Simulation summary

Calculations on the gas-phase reaction CH3CH2SH + SiF(OSiH3)3 → HF + Si(OSiH3)3(SCH2CH3) (second reactant: a molecular model of a fluoride; surface modeled: silica) with ωB97X-D3(BJ) yield a R_H–S (reacting bond in reactant 1) of 1.34 angstrom, a Mayer bond order of the reacting H-S bond in the first reactant of 0.97, a separation between the Si and F atoms of the second reactant's reacting bond of 1.58 angstrom, a Si–F Mayer bond order in the second reactant (reacting bond) of 1.22 and a partial atomic charge (Hirshfeld) on the reacting silicon of the second reactant of 0.63 e. Calculations on the complex between the products CH3OH and Si(OSiH3)3(SCH2CH3) of the gas-phase reaction of CH3CH2SH with Si(OCH3)(OSiH3)3 (singlet; second reactant: a molecular model of a methoxy group; surface modeled: silica) with ωB97X-D3(BJ) yield a H-S bond length (bond that breaks during the reaction) of 2.45 angstrom, a H–S Mayer BO (bond cleaved in the reaction) of 0.07, a Si-O bond length (bond that breaks during the reaction) of 3.11 angstrom, a Si–O Mayer BO (bond cleaved in the reaction) of 0.03, a d(H–O) for the bond formed by the reaction of 0.97 angstrom and a Mayer bond order of the new H–O bond made by the reaction of 0.93.